compound; space group; case; method; remark; result
bare Mo(110); -; "surface Mo atom (bonded to H and 10 Mo, and to Si of the adsorbate; level with the adsorbate-free surface's top heavy atom; one of 2 alike) beside intact adsorbed SiH3(NEt2), coverage 0.89 per nm²"; r2SCAN+rVV10; at best metastable, as a reacted form is lower; "Mo–H bond length 1.82 angstrom; Mo-Mo bond length (min) 2.71 angstrom; largest bonded Mo–Mo distance 3.16 angstrom; bond length between surface Mo and adsorbate Si 2.54 angstrom"
a shorted capacitor of polar (Pca21) HfO2 (001) between Ti-ended TiN(111) electrodes; -; 8 cation planes thick, rock-salt TiN strained to fit the film, abrupt single-domain model, polarization counted from cubic fluorite, with 1/2 F added for each outermost cation at its top interface, polarized toward the top interface; RPBE on r2SCAN+rVV10 geometries; not checked against measurements; shift in the top-electrode electron injection barrier, referenced to the stoichiometric interface -0.45 eV
HfZrO4; Pc; Cr on Hf's site, polar orthorhombic phase, Hf and Zr in alternate (001) planes, charge -2, spin 2, about C1 symmetry, nucleus: Cr with 5 O at 2.05 to 2.28 Å, part of the defect and with the most spin; hybrid DFT (HSE06); -; "N↑ − N↓ in the atom's Voronoi cell 3.725 electrons; PAW-sphere s spin population of the atom 0.051 electrons; atomic p spin population ρ_p (PAW sphere) 0.021 electrons; d-orbital spin population in the atom's PAW sphere 3.618 electrons"
Aurivillius-phase SrBi2Ta2O9; Cmc21; La on Bi's site; hybrid DFT (HSE06); a further charge may be stable; q_min (lowest stable charge state) 0.00 e
hydroxylated α-cristobalite SiO₂(101) (single silanols, 4.9 OH/nm²); -; "band of the O-H stretch of weakly hydrogen-bonded OH bonded to Si (the higher in wavenumber of 2 such; 2 modes per cell) at the reacting site before the step O-H* + HfCp(NMe2)3 → O-Hf(NMe2)3* + CpH, in-plane cell area of 1.6 nm²"; DFT (PBEsol); not checked against measurements; IR intensity per cell with the field normal to the surface 3.4 km/mol
amorphous In-Ga-Zn oxide (In:Ga:Zn = 1:1:4); -; Zn atom (bonded to 4 O at 1.93 to 1.97 Å), defect-free, quenched sample 6; LAK on r2SCAN geometries; "such values missed their lab check; a learned potential made the glass"; ⁶⁷Zn quadrupole coupling C_Q (eQV_zz/h) 6.8 MHz
cubic diamond (carbon); -; complex of a substitutional Si atom and a substitutional Be atom (Si_C–Be_C), charge -1, spin 1/2, about C3v symmetry, nucleus: C with 4 C at 1.52 to 1.55 Å, 2.66 Å from the atom with the most spin, mean of 3 alike; r2SCAN on HSE06 geometries; -; N↑ − N↓ in the atom's Voronoi cell 0.013 electrons
amorphous In-Ga-O with In:Ga = 1:2; -; "O atom (bonded to 3 Ga; 3.14 Å from the defect) at an O vacancy (charge +2; the missing O was bonded to 3 Ga; nearest metals Ga at 2.2 Å, Ga at 2.6 Å, Ga at 2.6 Å, Ga at 3.1 Å and Ga at 3.2 Å)"; HSE06 on r2SCAN geometries; "such values missed their lab check; a learned potential made the glass; includes a lasting rearrangement of the glass"; C_Q(¹⁷O) 5.55 MHz